Au1 Cu1 F5 (C2/c, No. 15) by r²SCAN+U+rVV10 -> magnitude of C$_{Q}$(Au) 351 MHz, highest Au NQR frequency 178 MHz
Ge1 O14 Ti3 Y4 (R$\bar{3}$m, No. 166), antimony substitutional on germanium, in the growth that favours it most by r²SCAN with HSE06 band edges -> formation energy in the +1 charge state with the Fermi level at the valence band maximum -3.19 eV, formation energy in the -1 charge state with the Fermi level at the valence band maximum 5.11 eV
Ba5 O15 Ta4 (P$\bar{3}$m1, No. 164), lanthanum substitutional on barium, site 2d at 1/3 2/3 0.21, in the growth that favours it most by r²SCAN with HSE06 band edges (remark: further charges may be stable) -> formation energy in the +1 charge state with the Fermi level at the valence band maximum -3.89 eV
Au1 Cs5 I4 (I4/m, No. 87), Mössbauer signal from 197Au nuclei by r²SCAN+rVV10 -> gold quadrupole splitting Δ -0.05 mm/s, electric field gradient V$_{zz}$ at Au -0.47 ×10²¹ V/m², electric field gradient asymmetry η at the gold nucleus 0.00
Cl3 I3 K1 Nb1 (R3m, No. 160) by r²SCAN+rVV10 shifted to the HSE06 gap -> linear absorption coefficient (direct transitions, 589 nm) 19 per μm
CeHf7O16 (P-1) by GW (G₀W₀@r²SCAN) -> calculated E$_{gap}$ 4.17 eV
α-quartz SiO2 (P3221), F on O's site next to N on O's site by hybrid DFT (HSE06) (remark: F_O–N_O(+1) is lower with its parts further apart) -> (+1/+2) double donor level above the valence band 0.55 eV, (+1/+2) double donor level below the conduction band 7.26 eV
Cr1 Ni3 Rh12 (P4/mmm, No. 123) by r²SCAN with spin–orbit coupling -> local orbital moment on Cr for spin quantisation along the c axis 0.013 μ_B, Cr orbital moment for magnetization along [110] 0.012 μ_B